crystal & symmetry & system & theory & remark & log10 of the solubility in S atoms per host atom (100 °C) & log10 of the solubility in S atoms per host atom (400 °C) & log10 of the solubility in S atoms per host atom (800 °C) \\
\hline
wolfram & Im$\bar{3}$m & interstitial sulfur atom, under 1 bar each of H2S and H2, if no compound forms & PBEsol on rescaled r2SCAN geometries & not checked against measurements & -81.0 & -46.0 & -29.7 \\
Mo & Im-3m & S trapped at a vacancy, vacancies in equilibrium, under 1 bar each of H2S and H2, if no compound forms & PBEsol on rescaled r2SCAN geometries & not checked against measurements & -14.0 & -8.2 & -5.3 \\
elemental rhodium & Fm$\bar{3}$m & bound vacancy–sulfur pair, vacancies in equilibrium, under 1 bar each of H2S and H2, if no compound forms & PBEsol on rescaled r2SCAN geometries & not checked against measurements & -16.5 & -9.7 & -6.3 \\
copper & Fm$\bar{3}$m & bound vacancy–sulfur pair, vacancies in equilibrium, under 1 bar each of H2S and H2, if no compound forms & DFT-r2SCAN & not checked against measurements & -12.9 & -7.7 & -5.2 \\